Simulation summary

tin(II) oxide [Pmn2<sub>1</sub>]
functional: DFT (LDA)
calculated bandgap energy: 1.4 eV
lab value: SnO (P4/nmm): band gap 0.7 eV (indirect, approximate)

RuCuAl<sub>4</sub> [P4/mmm]
functional: PET-OMat-S (machine-learned potential)
remark: without LO-TO splitting
highest phonon wavenumber at q = 0 (without LO–TO splitting): 382 cm-1

Cs<sub>2</sub>FI [P4/mbm]
functional: HSE06@PBE
calculated bandgap energy: 4.2 eV

Co4BiB3O10 [Cm]
functional: PBE+U
magnetization M: 0.0 Bohr magnetons per atom